crystal  symmetry  system  theory  (PF/τ)_max (900 K, abs(S) ≥ 100 μV/K) [×10¹⁰ W/(m K² s)]
Ga2 In6 O8 Pd1  Fm-3m  electron transport  r²SCAN with spin–orbit coupling  9.1